Zr(NMe2)4 adsorbed on bare Ti(0001), coverage 0.84 per nm², intact
functional: r²SCAN+rVV10
remark: may include a change of the slab's magnetic state; the slab's magnetism is unchecked; the slab's magnetism is probably much exaggerated; at best metastable, as a reacted form is lower in r2SCAN+rVV10
change in work function on adsorption (ΔΦ): -1.07 eV
adsorbate spin magnetic moment from Hirshfeld partitioning (absolute value): 0.73 μ_B

CH adsorbate on the CoAl(110) slab with mixed Al–Co termination and a pre-existing adlayer of 7.7 Al(CH$_{3}$) units per nm², A = 0.91 nm²
functional: rev-vdW-DF2
ΔΦ$_{ads}$: -0.08 eV
highest-frequency harmonic mode of the adsorbate: 2986 cm-1